BeCdSe₂ in Cm, no. 8 (P = 1 GPa) was studied in DFT-HSE06, where its mean atomic volume equals 22 Å^3/atom.